{"compound": "model Mo native-oxide surface (amorphous MoO3, 4.1 OH sites/nm²) with respect to amorphous SiO2 (4.1 OH sites/nm²)", "system": "initial uptake of dichlorobis(cyclopentadienyl)hafnium with no inhibitor, partial pressure of the precursor: 10 Pa", "method": "transition-state theory on optB88-vdW//r²SCAN+rVV10 (no better than guessing on published processes)", "remark": "r2SCAN+rVV10 missed its lab check on sticking probabilities; first steps on ideal surfaces, not a film's selectivity; one patch of a glass that a learned potential made; the reference surface relaxed to a lower form; the slab has a lower form; this approach missed its lab check on selectivity; uptake on SiO2 may be too low; uptake on oxidised Mo is rough", "orders of magnitude in uptake-rate ratio, oxidized Mo over SiO2, at 250 °C": 2.2, "orders of magnitude in uptake-rate ratio, oxidized Mo over SiO2, at 350 °C": 3.0}